Benchmark for CoS2 (Pa-3)

### Band gap
| source | value | notes |
|---|---|---|
| HSE06 | 0.00 eV | calculated |
| PBE0 | 0.87 eV | calculated |
| r2SCAN | 0.00 eV | calculated |
| vdW-DF2 | 0.00 eV | calculated |
| PBE+D3 | 0.00 eV | calculated |
| LDA | 0.00 eV | calculated |
| MS2 | 0.00 eV | calculated |
| OFR2 | 0.00 eV | calculated |
| AM05 | 0.00 eV | calculated |
| revPBE+D3 | 0.00 eV | calculated |
| r2SCAN+D4 | 0.00 eV | calculated |
| PBE | 0.00 eV | calculated |
| optB88-vdW | 0.00 eV | calculated |
| PBEsol | 0.00 eV | calculated |
| experiment | 0 eV | a metal, no gap |

### Lattice constant a
| source | value | notes |
|---|---|---|
| optB86b-vdW | 5.476 Å | calculated |
| LDA | 5.34 Å | calculated |
| r2SCAN+D3 | 5.494 Å | calculated |
| PBEsol | 5.397 Å | calculated |
| OFR2 | 5.48 Å | calculated |
| MS2 | 5.535 Å | calculated |
| r2SCAN | 5.524 Å | calculated |
| r2SCAN+rVV10 | 5.504 Å | calculated |
| vdW-DF2 | 5.748 Å | calculated |
| PBE+D3 | 5.434 Å | calculated |
| revPBE | 5.548 Å | calculated |
| AM05 | 5.377 Å | calculated |
| PBE | 5.507 Å | calculated |
| vdW-DF3-opt2 | 5.466 Å | calculated |
| experiment | 5.52 Å | cattierite, natural mineral, minor Ni and Fe |

### Density
| source | value | notes |
|---|---|---|
| PBEsol | 5.199 g/cm³ | calculated |
| r2SCAN+rVV10 | 4.9 g/cm³ | calculated |
| r2SCAN | 4.84 g/cm³ | calculated |
| PBE | 4.89 g/cm³ | calculated |
| experiment | 4.8213 g/cm³ | 300 K |
| experiment | 4.8 g/cm³ | cattierite |
| experiment | 4.82 g/cm³ | cattierite, natural mineral, minor Ni and Fe |